{"compound": "elementary step Si2H6* → SiH3SiH2* + H* on O-covered Mo(110) with 10.7 preadsorbed O atoms per nm²", "system": "slab cell with a surface area of 1.12 nm²", "method": "harmonic transition-state theory on RPBE//rev-vdW-DF2", "remark": "the layer rearranges into a higher form than its reference, and a lower one may exist; an adsorbate has partly split; an adsorbed state may be short-lived; it may split as it lands; the layer has a lower arrangement that the search missed; the barrier may be too low, as DFT didn't follow the whole path; the reactant is unbound in this method, so this means little", "base-10 logarithm of the forward reaction rate constant in s⁻¹ at 200 °C": 10.0, "base-10 logarithm of the forward reaction rate constant in s⁻¹ at 300 °C": 10.7, "base-10 logarithm of the forward reaction rate constant in s⁻¹ at 400 °C": 11.2}
{"compound": "N(CH3)2 loss from Si(CH3)3(N(CH3)2)* to give Si(CH3)3* + N(CH3)2* on tungsten (110)", "method": "harmonic transition-state theory on r²SCAN+rVV10//rev-vdW-DF2", "remark": "the same calculation in rev-vdW-DF2 missed its lab check on barriers; only an estimate, as no saddle converged", "base-10 logarithm of the forward reaction rate constant in s⁻¹ at 200 °C": 7.5, "base-10 logarithm of the forward reaction rate constant in s⁻¹ at 300 °C": 8.3, "base-10 logarithm of the forward reaction rate constant in s⁻¹ at 400 °C": 8.9, "base-10 logarithm of the per-site reverse rate constant in s⁻¹ at 300 °C and unit coverages": -3.3, "log₁₀ of the surface reaction probability per collision from the gas phase at 300 °C": 0.0}
{"compound": "AlHI2(ads) → AlI2(ads) + H(ads) on Al-terminated θ-phase CuAl2(001)", "method": "harmonic transition-state theory on RPBE//rev-vdW-DF2", "base-10 logarithm of the forward reaction rate constant in s⁻¹ at 200 °C": 8.8, "base-10 logarithm of the forward reaction rate constant in s⁻¹ at 300 °C": 9.5, "base-10 logarithm of the forward reaction rate constant in s⁻¹ at 400 °C": 10.0, "base-10 logarithm of the per-site reverse rate constant in s⁻¹ at 300 °C and unit coverages": 9.4, "log₁₀ of the surface reaction probability per collision from the gas phase at 300 °C": 0.0}
{"compound": "the reaction Co(acac)3* → Co(CH3C(O)CHC(CH2)O)(acac)2* + H* on Co/Si-terminated CoSi(100)", "system": "acac: acetylacetonate", "method": "harmonic transition-state theory on rev-vdW-DF2", "remark": "this method missed its lab check on barriers", "base-10 logarithm of the forward reaction rate constant in s⁻¹ at 200 °C": 5.4, "base-10 logarithm of the forward reaction rate constant in s⁻¹ at 300 °C": 6.5, "base-10 logarithm of the forward reaction rate constant in s⁻¹ at 400 °C": 7.3, "base-10 logarithm of the per-site reverse rate constant in s⁻¹ at 300 °C and unit coverages": -3.8, "log₁₀ of the surface reaction probability per collision from the gas phase at 300 °C": 0.0}
{"compound": "the reaction BHOC(CH3)(CHC(CH3)(O))* → BOC(CH3)(CHC(CH3)(O))* + H* on Ru(10-15)", "method": "harmonic transition-state theory on rev-vdW-DF2", "remark": "this method missed its lab check on barriers", "base-10 logarithm of the forward reaction rate constant in s⁻¹ at 200 °C": 13.0, "base-10 logarithm of the forward reaction rate constant in s⁻¹ at 300 °C": 13.1, "base-10 logarithm of the forward reaction rate constant in s⁻¹ at 400 °C": 13.1, "base-10 logarithm of the per-site reverse rate constant in s⁻¹ at 300 °C and unit coverages": 8.5}
{"compound": "dissociation of adsorbed SiClCH2CHCH2 into SiCH2CHCH2* and Cl* on Si-terminated NiSi2(111)", "method": "harmonic transition-state theory on RPBE//rev-vdW-DF2", "base-10 logarithm of the forward reaction rate constant in s⁻¹ at 200 °C": 6.1, "base-10 logarithm of the forward reaction rate constant in s⁻¹ at 300 °C": 7.2, "base-10 logarithm of the forward reaction rate constant in s⁻¹ at 400 °C": 8.0, "base-10 logarithm of the per-site reverse rate constant in s⁻¹ at 300 °C and unit coverages": 6.5}
{"compound": "SiClN(C(CH3)(NCH3))(CH3)* → SiN(C(CH3)(NCH3))(CH3)* + Cl* on the Ni-terminated δ-Ni2Si(100) surface (b < a < c)", "method": "harmonic transition-state theory on rev-vdW-DF2", "remark": "this method missed its lab check on barriers; the surface itself rearranges", "base-10 logarithm of the forward reaction rate constant in s⁻¹ at 200 °C": 9.8, "base-10 logarithm of the forward reaction rate constant in s⁻¹ at 300 °C": 10.3, "base-10 logarithm of the forward reaction rate constant in s⁻¹ at 400 °C": 10.6, "base-10 logarithm of the per-site reverse rate constant in s⁻¹ at 300 °C and unit coverages": 9.6}
{"compound": "the reaction Ni(CO)3* → Ni(CO)2* + CO* on Al/Ni-terminated NiAl(110) precovered with 5.3 Al(CH3) per nm²", "system": "0.94 nm² cell", "method": "harmonic transition-state theory on optB88-vdW//rev-vdW-DF2", "remark": "the same calculation in rev-vdW-DF2 missed its lab check on clean surfaces' barriers; the barrier may be too low, as DFT didn't follow the whole path", "base-10 logarithm of the forward reaction rate constant in s⁻¹ at 200 °C": 9.9, "base-10 logarithm of the forward reaction rate constant in s⁻¹ at 300 °C": 10.4, "base-10 logarithm of the forward reaction rate constant in s⁻¹ at 400 °C": 10.8, "base-10 logarithm of the per-site reverse rate constant in s⁻¹ at 300 °C and unit coverages": 3.1}
{"compound": "the reaction CF3C(O)2CC(CF3)O* → CC(CF3)O* + CF3C(O)O* on Rh(211)", "method": "harmonic transition-state theory on r²SCAN+rVV10//rev-vdW-DF2", "remark": "the same calculation in rev-vdW-DF2 missed its lab check on barriers; the slab's lower magnetic state isn't used", "base-10 logarithm of the forward reaction rate constant in s⁻¹ at 200 °C": 10.1, "base-10 logarithm of the forward reaction rate constant in s⁻¹ at 300 °C": 10.7, "base-10 logarithm of the forward reaction rate constant in s⁻¹ at 400 °C": 11.1, "base-10 logarithm of the per-site reverse rate constant in s⁻¹ at 300 °C and unit coverages": -6.6}
{"compound": "the reaction Ti(CH3CH(CH3)O)3(CH3C(CH3)O)* → Ti(CH3CH(CH3)O)3* + CH3C(CH3)O* on Al-terminated γ-TiAl(110)", "method": "harmonic transition-state theory on rev-vdW-DF2", "remark": "this method missed its lab check on barriers; the barrier may be too low, as DFT didn't follow the whole path", "base-10 logarithm of the forward reaction rate constant in s⁻¹ at 200 °C": 2.1, "base-10 logarithm of the forward reaction rate constant in s⁻¹ at 300 °C": 4.1, "base-10 logarithm of the forward reaction rate constant in s⁻¹ at 400 °C": 5.5, "base-10 logarithm of the per-site reverse rate constant in s⁻¹ at 300 °C and unit coverages": 2.3}
{"compound": "fragmentation of adsorbed Ti(CH3)F3 into TiF3 and CH3 adspecies on Al-terminated Al3Ti(110)", "method": "harmonic transition-state theory on optB88-vdW//rev-vdW-DF2", "remark": "the same calculation in rev-vdW-DF2 missed its lab check on barriers", "base-10 logarithm of the forward reaction rate constant in s⁻¹ at 200 °C": 3.8, "base-10 logarithm of the forward reaction rate constant in s⁻¹ at 300 °C": 5.5, "base-10 logarithm of the forward reaction rate constant in s⁻¹ at 400 °C": 6.7, "base-10 logarithm of the per-site reverse rate constant in s⁻¹ at 300 °C and unit coverages": 9.3}
{"compound": "SiClCH2CHCH2* dissociation to SiCH2CHCH2* + Cl* on Si-terminated PtSi(011) (cell axes ordered b < a < c)", "method": "harmonic transition-state theory on RPBE//rev-vdW-DF2", "remark": "the barrier may be far too high, as the path may not begin at the reactant's lowest pose", "base-10 logarithm of the forward reaction rate constant in s⁻¹ at 200 °C": 5.9, "base-10 logarithm of the forward reaction rate constant in s⁻¹ at 300 °C": 7.1, "base-10 logarithm of the forward reaction rate constant in s⁻¹ at 400 °C": 7.9, "base-10 logarithm of the per-site reverse rate constant in s⁻¹ at 300 °C and unit coverages": 4.0}